Simulation summary

Crystal & Symmetry & Case & Theory & Remark & Bulk modulus [GPa] \\
\hline
NbRuCo$_2$ & I4/mmm & - & SevenNet-0 (machine-learned potential) & doubtful: it relaxed to a cell whose proportions differ from the given one's by over 8% & 221 \\
Ta$_5$Rh & Cmmm & - & PBEsol & - & 227 \\
RbNa$_2$Cu$_3$P$_2$ & R$\bar{3}$m & - & PBEsol & - & 36 \\
V$_3$NbMn$_4$ & Pmmm & - & MACE-MPA-0 (machine-learned potential) & - & 246 \\
ZnAl$_4$As$_4$S & R3m & - & PET-OMAD-S (machine-learned potential) & - & 68 \\
Nb$_3$Se$_4$ & P6$_3$/m & - & GFN1-xTB (tight binding) & - & 43 \\
aluminium sulfide & I4$_1$md & - & r2SCAN & - & 35 \\
Cs$_3$NaO$_8$ & C2/m & - & PBEsol & - & 24 \\
cesium hexachlorocerate(IV) & Fm$\bar{3}$m & - & PBEsol & - & 10 \\
Co$_3$PdNi$_4$ & Pmm2 & - & PET-OMat-S (machine-learned potential) & - & 175 \\
TiCo$_5$ & F$\bar{4}$3m & - & EAM (force field) & - & 166 \\
CrNi$_4$ & I4/m & - & MACE-MPA-0 (machine-learned potential) & - & 205 \\
Hf5MoCo4 & P4/mmm & - & SevenNet-l3i5 (machine-learned potential) & - & 163 \\
ScOs$_2$ & Fd$\bar{3}$m & - & r2SCAN & - & 249 \\
FeCoPtNi & Pmmm & - & MACE-MPA-0 (machine-learned potential) & - & 206 \\
Sr4AuCd3 & Pmm2 & - & r2SCAN & - & 28 \\
Y2Mn3CoGa4 & P-4m2 & - & PET-OMat-S (machine-learned potential) & not the ground state & 89 \\
CsAgGeF$_6$ & P312 & - & PBEsol & - & 25 \\
BaSrH$_2$Br$_4$ & P1 & ordered P1 structure with 67% unlike-atom pairs & PET-OMat-S (machine-learned potential) & - & 17 \\
HfPtGe & Pnma & fixed WPtGe cell & PBEsol & - & 286 \\
CsRbPtCl4Br2 & I-4m2 & - & HSEsol & - & 12 \\
Zr$_2$AlC MAX phase & P6$_3$/mmc & - & HSE06 & - & 135 \\
Sc$_4$Co$_2$NiZn & R$\bar{3}$m & - & HSE06 & - & 112 \\
FeAgCu2 & I-4m2 & - & EAM (force field) & - & 109 \\